Relaxed structures from a DFT study of these cases:
- an N vacancy with added O near the interface of SiO2 on Si3N4 (model 2)
- an N vacancy near the interface of SiO2 on Si3N4 (model 2)

They can include metastable forms and reference structures, such as a clean host or a free molecule. Learned potentials proposed many of the starting structures, and made any amorphous part.

A periodic cell (H17N80O72Si94, charge -1), relaxed in HSE06:
263
Lattice="11.3 0 0 0 11.3 0 -0.2279 0.9257 25.4412" pbc="T T T"
Si 1.51 0.647 0.134
O 9.855 2.132 0.101
O 3.096 3.374 0.115
O 10.49 9.253 0.112
H 6.305 5.01 0.381
H 2.424 9.155 0.692
N 7.229 5.165 0.762
O 10.682 6.532 0.819
Si 8.71 1.282 0.902
N 2.092 5.794 0.878
H 7.593 8.983 0.922
O 2.901 0.929 0.964
N 0.323 0.148 1.239
H 2.618 6.61 1.17
N 6.954 8.271 1.227
Si 0.225 9.699 1.294
N 7.341 2.341 1.354
Si 3.084 2.468 1.467
N 1.825 9.095 1.506
N 9.584 4.222 1.555
Si 7.3 6.611 1.667
Si 7.884 3.947 1.798
H 5.657 0.438 1.903
N 1.569 2.992 2.221
Si 1.717 4.8 2.227
Si 10.184 5.735 2.168
Si 6.006 1.783 2.398
N 9.213 0.836 2.507
N 4.479 2.726 2.478
N 5.842 6.645 2.526
Si 5.854 8.332 2.55
N 8.727 6.501 2.745
Si 10.801 0.189 2.773
N 10.795 9.769 2.827
N 4.297 8.891 2.933
N 0.356 5.541 3.045
Si 2.666 9.317 3.018
H 5.358 6.005 3.122
H 10.14 9.128 3.241
H 2.74 0.382 3.254
N 7.494 4.254 3.491
N 2.743 4.876 3.595
N 2.82 10.861 3.824
Si 1.101 2.443 3.898
Si 3.783 3.512 3.935
Si 8.455 1.227 4.009
N 6.788 1.736 3.967
N 0.265 0.937 4.116
N 6.448 8.922 4.104
Si 8.167 5.671 4.176
N 1.939 8.316 4.213
H 0.996 8.656 4.391
Si 1.2 5.079 4.503
N 2.659 2.395 4.596
Si 4.789 8.795 4.616
Si 6.711 3.331 4.723
N 0.339 3.63 4.909
N 9.171 2.441 5.054
N 5.051 3.757 5.055
N 9.57 5.465 5.205
N 7.008 6.423 5.215
N 4.223 7.214 5.207
N 8.84 11.263 5.192
Si 7.302 8.127 5.336
Si 2.563 7.445 5.529
N 8.985 8.244 5.527
Si 3.332 11.145 5.463
Si 10.064 3.835 5.625
Si 0.403 0.272 5.793
N 1.713 5.946 5.813
N 4.237 9.786 5.867
Si 9.447 9.845 5.974
N 11.189 9.907 5.967
Si 5.522 6.707 6.146
N 4.261 1.111 6.213
N 1.959 0.506 6.344
Si 9.197 1.266 6.301
Si 2.828 2.034 6.254
N 7.348 3.797 6.267
Si 9.558 6.793 6.392
N 6.232 8.229 6.702
Si 4.857 3.856 6.814
N 10.753 1.165 6.924
N 3.182 3.491 7.142
N 2.04 8.047 7.09
N 10.989 7.244 7.196
Si 0.503 8.839 7.22
Si 5.316 9.584 7.235
N 5.455 5.457 7.292
Si 1.238 6.478 7.348
N 10.147 3.8 7.419
Si 7.197 5.174 7.357
N 8.789 10.036 7.54
N 6.136 11.065 7.486
N 8.565 6.173 7.644
Si 5.023 1.063 7.729
N 8.194 1.442 7.653
Si 7.289 2.851 7.743
N 5.62 2.648 7.816
Si 10.824 2.37 8.15
Si 7.686 11.165 8.146
H 9.112 9.381 8.241
N 1.131 2.65 8.596
Si 2.36 3.806 8.604
Si 9.259 4.833 8.569
H 11.109 10.538 8.626
N 7.688 4.15 8.745
N 1.817 5.492 8.667
N 4.625 9.369 8.74
N 0.139 9.585 8.694
H 4.157 8.475 8.952
N 4.265 0.794 9.278
H 7.709 10.985 9.568
N 10.385 1.908 9.837
N 10.09 5.242 9.987
N 3.696 7.3 10.038
Si 4.499 10.524 9.972
N 3.227 3.415 10.107
Si 2.212 6.428 10.06
Si 0.747 2.168 10.217
H 4.569 6.859 10.291
Si 0.023 8.873 10.252
N 1.363 7.853 10.411
Si 3.558 1.755 10.512
H 7.119 8.46 10.513
N 9.76 8.124 10.578
N 1.936 1.127 10.77
N 3.082 10.094 10.945
Si 9.64 6.514 11.033
Si 2.894 8.427 11.105
N 5.781 10.712 11.139
N 7.847 1.594 11.18
N 0.752 3.544 11.203
Si 8.294 8.733 11.341
Si 9.511 1.943 11.402
H 7.26 2.397 11.367
N 0.237 10.114 11.389
Si 2.329 3.988 11.497
Si 10.723 4.501 11.475
N 8.667 10.389 11.465
N 2.311 5.634 11.573
O 8.082 6.28 11.592
Si 1.714 10.983 11.649
Si 7.32 11.373 11.715
N 4.425 1.605 12.074
N 9.564 3.496 12.176
N 10.775 6.045 12.268
O 4.728 5.407 12.385
Si 10.175 10.588 12.351
N 10.353 0.958 12.536
Si 5.124 11.372 12.575
N 3.285 7.884 12.673
Si 3.34 6.205 12.809
O 2.768 3.427 12.927
O 7.131 3.98 12.956
N 8.139 8.269 13.037
Si 7.847 6.604 13.232
N 1.604 11.374 13.319
Si 5.805 4.781 13.415
H 3.637 8.538 13.354
N 6.653 11.458 13.351
Si 3.985 2.549 13.474
Si 8.669 3.956 13.548
O 4.115 10.509 13.477
Si 0.291 1.4 13.833
O 6.435 6.195 13.959
Si 10.506 6.373 13.963
Si 9.281 9.177 13.992
N 8.971 5.585 14.095
O 5.016 3.594 14.195
O 2.982 5.79 14.334
Si 2.948 11.314 14.297
O 10.284 7.936 14.458
O 3.585 1.495 14.618
O 8.822 2.903 14.771
O 0.402 5.816 14.896
O 8.352 10.066 15.048
Si 7.023 11.049 14.974
O 11.02 11.671 15.116
Si 1.887 5.622 15.507
O 5.753 10.303 15.701
O 2.994 10.571 15.734
O 7.231 1.119 15.847
Si 8.347 2.243 16.177
O 1.952 4.148 16.159
Si 4.368 10.18 16.524
O 2.252 6.729 16.634
Si 10.945 0.739 16.666
O 9.492 1.423 16.984
O 4.124 8.649 16.974
O 0.636 1.948 17.074
O 7.817 3.513 17.08
O 3.162 2.12 17.334
Si 1.816 2.999 17.277
O 9.007 5.956 17.425
O 10.682 8.056 17.549
O 0.033 10.686 17.529
Si 3.003 7.714 17.667
O 4.448 11.13 17.831
Si 7.889 4.877 17.953
O 6.404 5.562 18.073
Si 0.255 9.253 18.247
Si 10.109 6.749 18.322
O 1.816 8.681 18.317
Si 3.837 1.177 18.436
O 1.636 3.722 18.717
O 3.953 6.782 18.654
O 0.087 5.842 18.761
O 5.026 2.065 19.075
Si 5.255 5.946 19.174
O 8.452 4.558 19.436
O 2.781 0.811 19.64
Si 0.81 4.707 19.67
O 9.405 7.271 19.697
O 10.881 9.42 19.748
O 4.697 4.566 19.829
O 8.751 2.114 20.125
Si 4.959 3.069 20.333
O 10.89 3.856 20.355
O 6.006 6.727 20.395
Si 9.29 3.641 20.45
Si 9.868 8.498 20.638
O 1.903 5.332 20.708
O 6.44 11.751 20.801
Si 7.468 1.687 21.015
O 6.413 2.944 21.053
Si 2.952 1.131 21.22
O 3.728 2.58 21.304
O 8.515 9.163 21.251
O 10.736 7.962 21.899
O 3.98 11.341 21.865
O 1.532 1.063 22.012
O 8.863 4.009 21.958
Si 2.636 5.983 22.022
Si 5.886 6.495 21.999
O 2.047 7.485 22.097
Si 5.565 11.317 22.13
O 4.256 6.237 22.193
O 8.162 1.313 22.441
O 6.098 9.85 22.409
Si 7.515 9.095 22.541
O 6.598 5.198 22.625
O 1.135 9.89 22.573
O 6.855 7.614 22.722
Si 0.807 8.322 22.667
Si 0.804 11.373 23.098
Si 7.89 4.425 23.18
O 2.119 5.025 23.222
O 10.492 11.512 23.359
O 5.873 0.926 23.461
O 8.383 9.809 23.746
Si 7.333 1.564 23.809
O 7.231 3.159 23.961
O 8.871 5.178 24.221
O 0.631 7.954 24.216
Si 9.357 10.947 24.432
O 1.028 2.822 24.553
Si 1.551 4.366 24.574
O 1.506 11.614 24.553
N 0.144 5.251 25.069
N 8.253 12.193 25.12
Si 9.854 4.661 25.425
Si 0.435 6.925 25.414

A periodic cell (H17N80O72Si94, charge +3), relaxed in HSE06:
263
Lattice="11.3 0 0 0 11.3 0 -0.2279 0.9257 25.4412" pbc="T T T"
Si 10.142 3.725 0.01
Si 1.567 0.614 0.129
O 9.926 2.119 0.11
O 3.131 3.364 0.137
H 6.444 5.03 0.131
Si 0.761 5.975 0.097
O 10.51 9.203 0.095
H 7.228 8.976 0.604
H 2.465 9.079 0.641
N 7.237 5.19 0.734
Si 8.754 1.264 0.854
O 2.96 0.891 0.972
O 10.834 6.496 1.02
N 2.151 5.745 1.069
N 0.373 0.085 1.207
N 6.895 8.249 1.218
N 7.387 2.33 1.312
Si 0.272 9.633 1.253
H 2.624 6.575 1.406
Si 3.145 2.431 1.455
Si 7.461 6.651 1.545
N 1.88 9.016 1.466
N 9.595 4.194 1.577
H 5.696 0.411 1.821
Si 7.896 3.935 1.751
Si 6.052 1.754 2.314
N 1.637 2.908 2.273
Si 10.243 5.636 2.288
N 4.562 2.721 2.436
Si 1.75 4.692 2.354
N 9.236 0.774 2.467
Si 10.828 0.12 2.702
N 8.797 6.526 2.674
Si 5.977 8.273 2.655
H 5.539 5.934 2.848
N 10.832 9.696 2.794
N 6.32 6.572 2.888
N 4.351 8.652 2.931
Si 2.731 9.192 2.962
H 3.041 0.215 3.107
H 10.084 9.087 3.084
N 0.348 5.244 3.247
N 7.453 4.239 3.445
N 2.789 4.735 3.728
N 2.975 10.743 3.75
Si 8.463 1.169 3.946
N 6.802 1.682 3.91
Si 1.271 2.27 3.914
Si 3.88 3.405 3.925
N 0.344 0.834 4.035
Si 7.847 5.841 3.976
N 1.949 8.241 4.171
H 0.982 8.55 4.246
N 6.451 8.89 4.225
N 2.868 2.161 4.518
Si 6.71 3.269 4.633
Si 4.768 8.727 4.638
Si 1.271 4.85 4.673
N 9.188 2.409 4.968
N 9.37 5.54 5.044
N 5.105 3.684 5.095
N 8.855 11.248 5.167
N 0.689 3.328 5.314
N 4.193 7.176 5.26
N 6.956 6.363 5.431
Si 3.412 11.104 5.397
Si 2.527 7.386 5.509
Si 7.258 8.103 5.492
N 8.938 8.243 5.534
Si 9.235 3.973 5.668
Si 0.46 11.481 5.674
N 1.728 5.888 5.868
N 4.28 9.752 5.889
Si 9.443 9.831 5.924
N 11.182 9.861 5.907
N 4.334 1.035 6.244
Si 9.271 1.25 6.247
Si 2.901 1.944 6.209
N 7.511 3.795 6.185
N 2.01 0.422 6.272
Si 5.431 6.7 6.253
Si 9.546 6.778 6.288
N 10.865 1.191 6.747
Si 4.839 3.814 6.829
Si 0.089 2.813 6.933
N 6.199 8.185 6.856
N 3.184 3.409 7.147
N 10.971 7.219 7.13
N 2.03 8.03 7.073
Si 0.494 8.803 7.133
N 10.114 3.935 7.207
Si 7.193 5.262 7.251
N 5.433 5.382 7.331
Si 1.217 6.478 7.344
Si 5.309 9.576 7.283
N 8.832 10.029 7.526
N 8.256 1.431 7.608
N 8.589 6.198 7.612
N 6.18 11.021 7.644
Si 5.086 1.048 7.736
Si 7.358 2.841 7.729
N 5.7 2.636 7.773
H 9.069 9.277 8.16
Si 7.778 11.174 8.162
N 0.97 2.739 8.425
Si 9.264 4.846 8.471
H 11.1 10.499 8.51
Si 2.317 3.813 8.566
N 0.142 9.554 8.617
N 7.717 4.17 8.676
N 1.792 5.5 8.678
N 4.56 9.374 8.766
H 4.047 8.511 8.946
N 4.267 0.821 9.269
H 7.91 11.053 9.627
Si 4.508 10.555 9.95
Si 0.545 2.055 9.986
N 9.997 5.263 9.963
N 3.145 3.419 10.064
Si 2.203 6.42 10.066
N 3.683 7.284 10.107
Si 0.051 8.872 10.159
H 4.574 6.856 10.308
N 10.305 1.351 10.39
Si 3.477 1.771 10.43
N 1.355 7.86 10.436
N 1.847 1.135 10.626
N 9.758 8.188 10.594
H 7.102 8.626 10.723
N 0.609 3.471 10.992
Si 9.617 6.561 10.983
N 3.105 10.106 10.962
Si 2.889 8.429 11.137
N 0.23 10.198 11.22
N 5.777 10.775 11.159
Si 2.177 3.93 11.418
Si 10.682 4.502 11.355
Si 10.251 11.228 11.414
N 7.862 1.688 11.456
H 7.215 2.465 11.494
Si 8.349 8.711 11.471
Si 1.743 11.008 11.541
N 2.22 5.579 11.569
O 8.11 6.476 11.703
Si 9.491 2.052 11.816
N 8.68 10.416 11.924
Si 7.218 11.477 11.85
N 4.257 1.619 12.021
N 10.807 6.038 12.182
N 9.621 3.629 12.365
O 4.693 5.512 12.394
Si 4.976 11.423 12.542
N 3.151 7.874 12.721
N 10.261 0.903 12.848
Si 3.24 6.188 12.809
O 2.54 3.372 12.885
O 7.111 4.083 13.009
N 8.318 8.339 13.224
N 1.548 11.201 13.282
Si 3.836 2.581 13.414
Si 5.74 4.857 13.422
Si 7.875 6.708 13.374
N 6.438 11.65 13.391
H 3.469 8.49 13.452
O 4.032 10.524 13.473
Si 8.591 4.019 13.672
Si 10.601 5.982 13.82
Si 8.924 9.824 13.764
Si -0.031 11.383 13.939
O 6.445 6.257 13.995
O 10.506 9.901 14.036
O 4.909 3.622 14.081
N 9.005 5.655 14.183
O 2.924 5.732 14.336
Si 2.888 11.31 14.325
O 3.438 1.527 14.56
O 8.802 2.958 14.84
O 0.412 6.033 14.904
O 8.149 10.533 14.957
Si 6.744 11.386 15.044
O 0.13 0.724 15.378
Si 1.911 5.668 15.588
O 5.59 10.509 15.742
O 2.872 10.597 15.754
O 6.996 1.426 15.916
O 1.749 4.176 16.155
Si 8.276 2.349 16.284
Si 4.239 10.258 16.604
O 2.294 6.767 16.671
Si 10.945 0.888 16.922
O 9.38 1.341 16.908
O 4.099 8.705 16.968
O 7.885 3.647 17.157
O 2.975 2.111 17.294
O 0.392 2.211 17.44
Si 1.725 3.113 17.404
O 9.04 6.07 17.463
O 10.695 8.166 17.592
Si 3.021 7.773 17.74
O 0.034 10.794 17.663
O 4.292 11.195 17.894
Si 7.929 5.015 18.053
O 6.436 5.668 18.134
O 1.833 8.75 18.345
Si 10.151 6.84 18.38
Si 0.273 9.325 18.357
Si 3.712 1.276 18.47
O 3.983 6.868 18.7
O 1.797 3.932 18.773
O 0.149 5.938 18.762
O 4.916 2.188 19.022
Si 5.282 6.029 19.251
O 8.515 4.676 19.505
O 2.674 0.943 19.674
Si 0.867 4.837 19.731
O 9.472 7.315 19.767
O 4.705 4.65 19.865
O 10.941 9.449 19.858
O 8.787 2.197 20.08
Si 4.951 3.136 20.337
O 10.955 3.924 20.333
Si 9.356 3.699 20.471
O 6.027 6.807 20.465
O 6.462 11.814 20.726
O 1.928 5.462 20.774
Si 9.934 8.508 20.754
Si 7.498 1.742 20.964
O 6.438 2.997 20.983
Si 2.951 1.196 21.258
O 3.748 2.636 21.334
O 8.57 9.165 21.323
O 4.009 11.383 21.796
O 8.953 4.022 21.989
O 10.798 7.94 22
O 1.546 1.09 22.061
Si 2.692 6.024 22.111
Si 5.926 6.527 22.068
Si 5.596 11.352 22.056
O 2.132 7.527 22.242
O 4.312 6.234 22.278
O 6.127 9.88 22.319
O 8.195 1.348 22.383
O 6.687 5.231 22.632
Si 7.519 9.118 22.567
O 1.15 9.887 22.624
O 6.851 7.655 22.828
Si 0.859 8.321 22.789
Si 0.824 11.374 23.12
Si 7.962 4.438 23.193
O 2.151 5.016 23.255
O 5.914 0.941 23.403
O 10.511 11.515 23.378
Si 7.372 1.574 23.759
O 8.351 9.827 23.797
O 7.287 3.167 23.952
O 8.926 5.182 24.262
O 0.706 7.946 24.349
Si 9.379 10.94 24.438
O 1.073 2.803 24.575
Si 1.589 4.345 24.594
O 1.559 11.582 24.563
N 0.211 5.242 25.146
N 8.276 12.197 25.089

A periodic cell (H17N80O73Si94, charge +1), relaxed in r2SCAN:
264
Lattice="11.3 0 0 0 11.3 0 -0.2279 0.9257 25.4412" pbc="T T T"
Si 1.522 0.651 0.11
O 9.872 2.147 0.09
O 3.112 3.388 0.1
O 10.484 9.245 0.103
H 6.33 5.038 0.284
N 7.232 5.199 0.716
H 2.433 9.156 0.675
O 10.695 6.56 0.801
Si 8.706 1.294 0.858
N 2.111 5.829 0.851
H 7.585 9.044 0.862
O 2.904 0.932 0.967
H 2.639 6.646 1.137
N 0.327 0.147 1.205
N 6.958 8.327 1.191
N 7.341 2.363 1.328
Si 0.229 9.693 1.268
Si 3.094 2.478 1.444
N 9.585 4.245 1.545
N 1.833 9.094 1.491
Si 7.303 6.658 1.597
Si 7.876 3.973 1.754
H 5.66 0.449 1.884
Si 10.188 5.766 2.142
N 1.578 3.019 2.196
Si 1.735 4.834 2.189
Si 6.007 1.799 2.366
N 9.205 0.835 2.47
N 4.487 2.746 2.466
N 5.877 6.689 2.512
Si 5.874 8.376 2.525
Si 10.796 0.192 2.717
N 8.722 6.547 2.694
N 10.803 9.768 2.815
N 4.313 8.92 2.926
N 0.368 5.566 3.029
H 5.337 6.029 3.034
Si 2.671 9.307 2.998
H 10.082 9.154 3.162
H 2.713 0.369 3.264
N 7.463 4.291 3.454
N 2.769 4.907 3.561
Si 1.114 2.461 3.843
N 2.81 10.848 3.837
N 6.784 1.759 3.948
Si 3.799 3.541 3.911
Si 8.444 1.239 3.956
N 0.291 0.947 4.05
Si 8.127 5.726 4.103
N 6.471 8.954 4.099
N 1.954 8.272 4.178
H 0.975 8.53 4.285
Si 1.234 5.102 4.468
N 2.664 2.429 4.579
Si 4.813 8.817 4.598
Si 6.703 3.361 4.694
N 0.348 3.649 4.88
N 9.185 2.473 4.982
N 5.041 3.774 5.069
N 9.548 5.523 5.122
N 7.018 6.445 5.222
N 4.256 7.23 5.189
N 8.856 11.29 5.165
Si 7.313 8.156 5.333
Si 10.033 3.909 5.472
Si 2.596 7.426 5.5
N 8.996 8.277 5.519
Si 3.369 11.138 5.459
Si 0.465 0.241 5.673
N 1.774 5.909 5.811
N 4.271 9.79 5.876
N 11.208 9.916 5.92
Si 9.459 9.874 5.951
N 4.297 1.118 6.207
Si 9.213 1.31 6.234
Si 2.868 2.031 6.212
N 7.382 3.82 6.234
Si 5.535 6.731 6.151
N 1.983 0.511 6.324
Si 9.575 6.818 6.341
N 6.266 8.243 6.723
N 10.818 1.208 6.791
Si 4.848 3.879 6.828
N 11.021 7.231 7.136
N 2.078 8.037 7.066
Si 0.536 8.823 7.141
N 3.162 3.454 7.193
Si 5.353 9.597 7.246
N 10.231 3.934 7.308
Si 7.231 5.205 7.311
N 5.471 5.471 7.296
Si 1.268 6.469 7.322
N 8.826 10.083 7.538
N 6.16 11.087 7.516
N 8.241 1.482 7.6
N 8.601 6.209 7.621
Si 5.045 1.089 7.734
Si 11.127 2.577 7.651
Si 7.318 2.879 7.707
N 5.645 2.676 7.819
Si 7.727 11.224 8.132
H 9.089 9.367 8.207
Si 9.292 4.897 8.568
N 0.153 9.543 8.617
H 11.2 10.52 8.554
N 1.062 2.66 8.708
Si 2.37 3.816 8.659
N 7.753 4.164 8.71
N 1.807 5.489 8.68
N 4.667 9.378 8.763
H 4.192 8.489 8.964
N 4.282 0.826 9.303
H 7.74 11.168 9.567
N 10.079 5.271 10.041
Si 4.555 10.549 9.981
Si 2.203 6.418 10.081
N 3.713 7.252 10.075
N 3.2 3.439 10.158
Si 0.06 8.855 10.18
N 10.34 1.421 10.332
Si 0.63 2.071 10.3
H 4.587 6.798 10.31
N 1.395 7.872 10.431
Si 3.586 1.789 10.548
N 9.797 8.156 10.582
H 7.184 8.544 10.653
N 1.96 1.16 10.829
N 3.139 10.078 10.948
Si 9.618 6.56 11.08
Si 2.943 8.408 11.122
N 0.643 3.508 11.214
N 0.274 10.233 11.17
N 5.806 10.768 11.178
Si 10.251 11.232 11.337
N 7.824 1.693 11.449
Si 8.405 8.82 11.41
N 8.72 10.485 11.433
Si 2.231 3.964 11.525
H 7.17 2.443 11.64
Si 10.705 4.572 11.559
N 2.195 5.615 11.598
O 8.052 6.346 11.625
Si 1.791 10.957 11.593
Si 9.454 2.072 11.783
Si 7.329 11.406 11.805
N 4.425 1.641 12.133
N 9.555 3.626 12.364
O 4.602 5.37 12.4
N 10.706 6.104 12.374
Si 5.129 11.396 12.627
N 3.246 7.87 12.707
N 10.311 0.94 12.752
Si 3.227 6.186 12.845
O 2.62 3.373 12.964
O 7.028 3.995 13.023
N 8.258 8.334 13.102
Si 7.794 6.673 13.254
N 1.566 11.134 13.318
Si 5.701 4.822 13.446
H 3.569 8.497 13.427
N 6.654 11.391 13.43
Si 3.897 2.572 13.522
O 4.087 10.543 13.497
Si 8.537 4.007 13.677
O 6.331 6.287 13.888
O 10.479 9.984 13.942
Si -0.057 11.404 13.881
Si 10.396 6.311 14.109
N 8.825 5.607 14.18
O 4.901 3.639 14.252
Si 9.233 9.058 14.342
Si 2.904 11.28 14.348
O 2.862 5.765 14.36
O 3.428 1.5 14.625
O 8.741 2.875 14.813
O 10.088 7.75 14.825
O 0.304 5.672 14.963
Si 6.945 11.016 15.083
O 8.233 9.991 15.25
O 0.142 0.761 15.325
Si 1.806 5.548 15.57
O 5.644 10.292 15.74
O 2.912 10.535 15.769
O 7.141 1.109 15.923
Si 8.287 2.211 16.238
O 1.892 4.046 16.163
Si 4.279 10.126 16.585
O 2.177 6.652 16.693
Si 10.997 0.839 16.878
O 9.45 1.314 16.931
O 4.055 8.576 16.942
O 7.826 3.486 17.148
O 3.053 2.002 17.32
Si 1.807 3.016 17.408
O 9.021 5.945 17.43
O 0.483 2.102 17.485
O 10.676 8.078 17.571
O 0.068 10.701 17.563
Si 2.961 7.653 17.703
O 4.362 11.059 17.896
Si 7.905 4.878 17.999
O 6.416 5.556 18.089
Si 10.118 6.748 18.333
Si 0.258 9.25 18.296
O 1.81 8.661 18.351
Si 3.776 1.139 18.471
O 0.112 5.846 18.745
O 3.942 6.753 18.672
O 1.832 3.852 18.783
O 4.965 2.07 19.046
Si 5.266 5.944 19.197
O 8.489 4.569 19.472
O 2.72 0.824 19.676
Si 0.862 4.758 19.698
O 9.416 7.261 19.71
O 10.878 9.434 19.78
O 4.709 4.57 19.854
O 8.789 2.101 20.098
Si 4.964 3.062 20.327
O 10.953 3.84 20.319
O 6.021 6.757 20.392
Si 9.348 3.62 20.45
O 1.906 5.433 20.739
Si 9.877 8.483 20.664
O 6.44 11.741 20.764
Si 7.49 1.667 20.976
O 6.444 2.933 20.995
Si 2.944 1.148 21.252
O 3.749 2.582 21.323
O 8.528 9.156 21.268
O 10.773 7.929 21.898
O 3.973 11.333 21.854
O 1.524 1.117 22.041
O 8.942 3.97 21.969
Si 5.922 6.5 21.999
Si 2.675 6.039 22.05
O 2.117 7.553 22.143
Si 5.563 11.309 22.102
O 4.297 6.246 22.217
O 8.17 1.296 22.411
O 6.097 9.84 22.386
O 1.115 9.928 22.524
O 6.654 5.183 22.558
Si 7.515 9.093 22.55
Si 0.832 8.355 22.661
O 6.878 7.607 22.755
Si 0.794 11.397 23.092
Si 7.932 4.417 23.153
O 2.137 5.059 23.224
O 5.872 0.93 23.429
O 10.485 11.538 23.365
Si 7.334 1.563 23.775
O 8.374 9.813 23.757
O 7.253 3.159 23.937
O 8.882 5.194 24.211
O 0.642 8.018 24.219
Si 9.353 10.953 24.426
O 1.041 2.834 24.54
O 1.517 11.606 24.546
Si 1.563 4.382 24.558
N 0.16 5.275 25.062
N 8.246 12.201 25.103
Si 9.869 4.678 25.41
Si 0.449 6.958 25.387
